Computed values

Q: What does DFT-HSE06 give for SnTlCsF₆ [P312, #149]?
A: The theoretical lowest direct band-gap energy E_dir is 6.254 eV.

Q: What does DFT (LDA) give for In₂PdF₆ [Fm-3m, #225]?
A: The theoretical lowest direct band-gap energy E_dir is 0.298 eV.

Task: estimate the AM05 result for InMgRbCl₆ [P312, #149] (on the lattice of RbMgBiCl6).
Answer: theoretical lowest direct band-gap energy E_dir 3.698 eV

Q: What does HSE12 give for HfBi₂SrO₆ [R3, #146] (at 6 GPa)?
A: The theoretical lowest direct band-gap energy E_dir is 4.613 eV.